First-principles data

| Crystal | Space group | Case | Functional | Adsorption energy of H2O by BEEF-vdW [eV] | Adsorption energy of NH3 by BEEF-vdW [eV] | Adsorption energy of H2O less that of NH3 by BEEF-vdW [eV] |
|---|---|---|---|---|---|---|
| Mo3Al2Si4 | No. 5 | (0 0 1) surface, slab: large | BEEF-vdW, on RPBE's structures | -0.58 | -1.01 | 0.431 |
| TmCu2Ge2 | No. 139 | (1 0 3) surface, slab: large | BEEF-vdW, on RPBE's structures | -0.67 | -0.93 | 0.256 |